formula & space group & case & functional & remark & relaxation energy (charge 0, from the geometry of charge -1) [eV] \\
\hline
alpha-Al2O3 & R-3c & Hf on Al's site, net spin 1 μB at charge 0 and 0 μB at charge -1 & DFT-HSE06 & such values missed their lab check & 2.46 \\